Simulation summary

We ran harmonic transition-state theory on optB88-vdW//rev-vdW-DF2 on the reaction IrH(PF3)* → Ir(PF3)* + H* on Si-terminated IrSi(011) (axes b < a < c) (remark: the same calculation in rev-vdW-DF2 missed its lab check on barriers) and found that its log10 of the forward rate constant in s⁻¹ at 200 °C is 3.7, its log10 of the forward rate constant in s⁻¹ at 300 °C is 5.3, its log10 of the forward rate constant in s⁻¹ at 400 °C is 6.5 and its log₁₀(k_−1/s⁻¹), reverse step, per site with θ = 1 for each reacting adsorbate, T = 300 °C is 8.5.
We ran RPBE on r²SCAN+rVV10 geometries on one strontium atom on an unsupported, defect-free monolayer of GaS (remark: not checked against measurements; a trap on the path costs more to leave) and found that its out-of-plane migration barrier through the layer from the landing site is 3.54 eV.